Computed values

PbCuAsO4 [#2], neutral vacant O site (VO) (site 1 of 4), 28-atom cell by HSE12 → calculated widest gap near the Fermi level 3.525 eV, calculated gap between filled and empty levels 3.525 eV
TlBa2PCl2 [#187], (11-20) surface plane, 4.4 Å film by DFT (LDA) → ionization energy 3.21 eV
Tl2AgNaF6 [#146], substitutional Si on the Tl site (SiTl) (6-fold site), 1 in 6 by DFT-HSE06 → calculated widest gap near the Fermi level 1.223 eV, calculated gap between filled and empty levels 1.174 eV, net spin moment of the cell 1 μB, largest spin moment on one atom 0.287 μB
Mg2Ni4C [I41/amd], (001) surface, 5.6 Å film by DFT-r2SCAN → density of states within about 0.2 eV of the Fermi level 0.773 states/eV per atom